An Al substitutional on Hf in ordered Hf₀.₅Zr₀.₅O₂ (#7) (net spin moment: 1 μB for charge 0, 0 μB for charge -1) was studied in DD-r2SCAN (remark: the same atoms are lower as another defect; the carrier changes its orbital on the way; the host also self-traps holes; such barriers missed their lab check, and real ones can be far lower), where its ΔE_b for h⁺ capture (Marcus), initial charge state -1 equals 0.00 eV.
Within HSE06, an added F atom (bonded to 1 Al at 1.70 Å; 0.9 Å into the amorphous Al2O3 from the interface) at an As dangling bond (backed by one As, one Ga and one In) with added F (charge -2; at the interface) in a stack of Al₂O₃-covered, arsenic-terminated In₀.₅Ga₀.₅As(001) (remark: one small model of the interface; the alloy is an ordered stand-in; the passivant doesn't stay bonded at the defect; the defect has rebonded away from its first site) is found to have a ground-state intrinsic atomic orbital (IAO) charge on the fluorine atom of -0.60 e.
gaseous BMe2(OEt) (name: ethoxydimethylborane) was studied in binary-encounter-Bethe (BEB) theory on Hartree-Fock orbitals with an ωB97M-V threshold (remark: this method missed its lab check), where its peak value of the total electron ionisation cross-section Q_ion equals 14.3 Å².
Within r2SCAN+rVV10, the band of the rock of CH3 bonded to N (the 3rd highest in wavenumber of 4 such; one mode per cell) at the reacting site after the step SiMe3(NMe2) → SiMe3* + NMe2* on bare Cu(110) surface (1.1 nm² per periodic cell) (remark: such values missed their lab check in r2SCAN+rVV10; the product may have lower forms) is found to have a band position (harmonic approximation) of 1095 1/cm and a harmonic wavenumber after deuteration (H → D) of 835 1/cm.
The [11̄1]-oriented step edge on the (110) face of tungsten silicide (unreconstructed single-height step, C11b lattice, vicinal (4 3 1̄) slab with 13.7 Å terraces, edge termination ranked second in PBEsol energy at midway μ, least coordinated atom Si (5 neighbours), off-stoichiometric with 1 extra Si atom per period) was studied in PBEsol, where its relaxation-induced lowering of the step energy E_step per repeat unit along the edge equals 80 meV, its excess broken bonds over the flat terrace per repeat unit of the step edge (bond length ≤ 3.13 Å) equals 4, its step-edge repeat length equals 4.52 angstrom and its step height h equals 2.27 angstrom.
Within harmonic transition-state theory on RPBE//rev-vdW-DF2, Al–CH₃CH(CH₂)CH₃ bond cleavage in Al(CH₃CH(CH₂)CH₃)2Cl* giving Al(CH₃CH(CH₂)CH₃)Cl* + CH₃CH(CH₂)CH₃* on the Al termination of NiAl(100) is found to have a log10 k_fwd (s⁻¹) at 200 °C of 9.2, a log10 k_fwd (s⁻¹) at 300 °C of 9.8, a log10 k_fwd (s⁻¹) at 400 °C of 10.2, a lg(k_rev/s⁻¹) at 300 °C, site-normalised, unit coverages of 2.8 and a log10 of the reactive sticking coefficient at 300 °C of -2.4.
Within HISS, an In vacancy near the In-terminated InP(001)/Al₂O₃ interface (3.5 Å deep in InP, measured from interface 1 (upper cation-terminated (001) face of InP against Al₂O₃), 4 P neighbours) (remark: one site in one model; includes a wider rearrangement of the stack; the same calculation in HSE06 missed its lab check) is found to have an effective Hubbard correlation energy U of the defect at charge -2 of -0.45 eV.
the homogeneous gas-phase protolytic reaction between Sn(CH₃)₄ and HBr producing Sn(CH₃)₃Br and CH₄ was studied in transition-state theory with Eckart tunneling on PBE0-D3(BJ)//ωB97X-D3(BJ) (remark: the same calculation in ωB97M-V missed its lab check on rates), where its log10 of the high-pressure-limit rate constant (cm³ molecule⁻¹ s⁻¹) at 100 °C equals -21.4, its log10 of the high-pressure-limit rate constant (cm³ molecule⁻¹ s⁻¹) at 200 °C equals -19.6, its log10 of the high-pressure-limit rate constant (cm³ molecule⁻¹ s⁻¹) at 300 °C equals -18.4 and its log10 of the high-pressure-limit rate constant (cm³ molecule⁻¹ s⁻¹) at 400 °C equals -17.5.